Q: What does HSE06 on r²SCAN geometries give for a Ga atom (bonded to 4 O; 3.96 Å from the defect) at an O vacancy with one H 2.4 Å away (charge -1; as H on metal; the missing O was bonded to 4 Ga; the metals nearest to the vacant site are Ga at 1.2 Å, Ga at 1.5 Å, Ga at 3.2 Å, Ga at 3.4 Å and Ga at 3.4 Å) in am-Ga2O3 (remark: such values missed their lab check; a learned potential made the glass; metals trap two of the electrons)?
A: The ⁷¹Ga C_Q is 13.9 MHz.

Q: What does LAK on r²SCAN geometries give for a Ga atom (bonded to 5 O; 3.82 Å from the defect) at an O vacancy (charge 0; the missing O was bonded to 3 Ga; nearest metals Ga at 1.5 Å, Ga at 1.7 Å, Ga at 1.9 Å, Ga at 3.6 Å and Ga at 3.6 Å) in amorphous In-Ga oxide (In:Ga = 1:5) (remark: such values missed their lab check; a learned potential made the glass)?
A: The ⁷¹Ga C_Q is -19.1 MHz.

Q: What does r²SCAN with semicore states give for a Ga atom (bonded to 4 O at 1.78 to 1.88 Å) in indium gallium oxide (amorphous, 1 In per 1 Ga) (sample 8, generated by quenching, no defect introduced) (remark: such values missed their lab check; a learned potential made the glass)?
A: The ⁷¹Ga C_Q is -13.0 MHz.

Q: What does r²SCAN with semicore states give for a Ga atom (bonded to 5 O at 1.85 to 2.14 Å) in a-InGaZnO (In:Ga:Zn = 2:3:1) (sample 3, generated by quenching, no defect introduced) (remark: such values missed their lab check; a learned potential made the glass)?
A: The ⁷¹Ga C_Q is -16.3 MHz.

Q: What does LAK on r²SCAN geometries give for a Ga atom (bonded to 4 O at 1.79 to 1.89 Å) in a-InGaZnO (In:Ga:Zn = 1:4:1) (sample 5, generated by quenching, no defect introduced) (remark: such values missed their lab check; a learned potential made the glass)?
A: The ⁷¹Ga C_Q is 15.6 MHz.

Q: What does r²SCAN give for a Ga atom (neighbours O at 1.89, 1.95, 1.95, 1.99 and 2.02 Å; nearest metal Ga at 2.92 Å; 1.82 Å from the defect) at an O vacancy (charge +2; the missing O was bonded to 3 Ga; nearest metals Ga at 1.8 Å, Ga at 1.9 Å, Ga at 2.6 Å, Ga at 3.2 Å and Ga at 3.3 Å) in gallium zinc oxide (amorphous, 5 Ga per 1 Zn) (remark: such values missed their lab check; a learned potential made the glass; includes a lasting rearrangement of the glass)?
A: The ⁷¹Ga C_Q is 29.2 MHz and the EFG asymmetry parameter η is 0.58.

Task: estimate the HSE06 on r²SCAN geometries result for a Ga atom (bonded to 5 O; 2.40 Å from the defect) at interstitial H (charge +1; as a hydroxyl; nearest metals Ga at 2.4 Å, Zn at 2.5 Å, Zn at 2.6 Å, Zn at 2.8 Å and Ga at 2.9 Å) in amorphous Ga-Zn oxide (Ga:Zn = 1:2) (remark: such values missed their lab check; a learned potential made the glass; includes a lasting rearrangement of the glass).
Answer: ⁷¹Ga C_Q -13.3 MHz

Task: estimate the r²SCAN with semicore states result for a Ga atom (bonded to 4 O at 1.84 to 1.86 Å) (the higher in coupling of 2 such) in gallium zinc oxide (amorphous, 2 Ga per 1 Zn) (sample 3, generated by quenching, no defect introduced) (remark: such values missed their lab check; a learned potential made the glass).
Answer: ⁷¹Ga C_Q 8.8 MHz

Task: estimate the r²SCAN result for a Ga atom (bonded to 4 O; 3.10 Å from the defect) at interstitial H (charge -1; as H on metal; nearest metals In at 1.9 Å, In at 2.3 Å, Ga at 3.0 Å, Ga at 3.1 Å and In at 3.2 Å) in indium gallium oxide (amorphous, 2 In per 1 Ga) (remark: such values missed their lab check; a learned potential made the glass; usually not the lowest form at this charge).
Answer: ⁷¹Ga C_Q 21.8 MHz and EFG asymmetry parameter η 0.02

Task: estimate the LAK on r²SCAN geometries result for a Ga atom (bonded to 5 O; 3.91 Å from the defect) at an O vacancy holding one H (charge +1; as H on metal; the missing O was bonded to 3 In and 1 Zn; nearest metals In at 2.0 Å, Zn at 2.0 Å, In at 2.3 Å, In at 2.4 Å and Ga at 3.2 Å) in a-InGaZnO (In:Ga:Zn = 2:1:1) (remark: such values missed their lab check; a learned potential made the glass).
Answer: ⁷¹Ga C_Q 14.3 MHz

Q: What does LAK on r²SCAN geometries give for a Ga atom (bonded to 4 O at 1.82 to 1.86 Å) in amorphous In-Ga-Zn oxide (In:Ga:Zn = 3:1:1) (defect-free, quenched sample 8) (remark: such values missed their lab check; a learned potential made the glass)?
A: The ⁷¹Ga C_Q is 14.8 MHz.

Q: What does r²SCAN give for a Ga atom (bonded to 6 O; 3.81 Å from the defect) at an O vacancy holding one H (charge +1; as H on metal; the missing O was bonded to 2 In, 1 Ga and 1 Zn; nearest metals Ga at 1.8 Å, Zn at 2.1 Å, In at 2.2 Å, In at 2.5 Å and In at 3.4 Å) in a-InGaZnO (In:Ga:Zn = 3:2:1) (remark: such values missed their lab check; a learned potential made the glass)?
A: The ⁷¹Ga C_Q is 16.5 MHz and the EFG asymmetry parameter η is 0.55.

Task: estimate the LAK on r²SCAN geometries result for a Ga atom (bonded to 4 O at 1.85 to 1.93 Å) in gallium zinc oxide (amorphous, 1 Ga per 1 Zn) (sample 4, generated by quenching, no defect introduced) (remark: such values missed their lab check; a learned potential made the glass; the sign means little, as η is near 1).
Answer: ⁷¹Ga C_Q 18.0 MHz

Q: What does LAK on r²SCAN geometries give for a Ga atom (bonded to 5 O; 3.27 Å from the defect) at an O vacancy holding two H (charge +2; as one H on metal and a hydroxyl; the missing O was bonded to 2 In and 1 Zn; nearest metals In at 1.8 Å, Zn at 2.5 Å, Zn at 2.7 Å, In at 2.8 Å and Zn at 3.2 Å) in a-InGaZnO (In:Ga:Zn = 2:1:2) (remark: such values missed their lab check; a learned potential made the glass; the structure isn't a minimum in HSE06; includes a lasting rearrangement of the glass; the sign means little, as η is near 1)?
A: The ⁷¹Ga C_Q is 20.3 MHz.

Task: estimate the r²SCAN result for a Ga atom (bonded to 4 O; 3.43 Å from the defect) at an O vacancy (charge 0; the missing O was bonded to 3 Ga; nearest metals Ga at 1.6 Å, Ga at 2.0 Å, Ga at 2.1 Å, In at 3.3 Å and Ga at 3.4 Å) in amorphous In-Ga oxide (In:Ga = 1:2) (remark: such values missed their lab check; a learned potential made the glass; includes a lasting rearrangement of the glass).
Answer: ⁷¹Ga C_Q 19.7 MHz and EFG asymmetry parameter η 0.51

Task: estimate the r²SCAN result for a Ga atom (bonded to 4 O; 3.98 Å from the defect) at interstitial H (charge +1; as a hydroxyl; nearest metals Zn at 2.5 Å, Zn at 2.5 Å, Zn at 2.6 Å, In at 2.7 Å and In at 3.2 Å) in a-InGaZnO (In:Ga:Zn = 2:1:3) (remark: such values missed their lab check; a learned potential made the glass; includes a lasting rearrangement of the glass).
Answer: ⁷¹Ga C_Q -15.6 MHz and EFG asymmetry parameter η 0.85